Simulation summary

The band of the bend of SiH bonded to three Si (the lower in wavenumber of 2 such; one mode per cell) at the reacting site before the step SiH3CH3(g) → SiH2CH3* + H* (at two bonded surface atoms (bare Si and bare Si)) on otherwise H-covered Si(110) (1.3 nm² cell) was studied in rev-vdW-DF2 (remark: not checked against measurements), where its I_IR per cell (E ⊥ surface) equals 0.5 km/mol.
The band of the antisymmetric deformation of CH3 bonded to C (4 modes per cell) at the reacting site after the step O-H* + Hf(MeCp)2Me(OMe) → O-Hf(MeCp)2(OMe)* + CH4 on OH-terminated α-cristobalite SiO₂(101) with 4.9 single Si-OH groups per nm² (1.6 nm² cell) was studied in GGA-PBEsol (remark: not checked against measurements; the product may have lower forms), where its I_IR per cell (E ⊥ surface) equals 9.5 km/mol.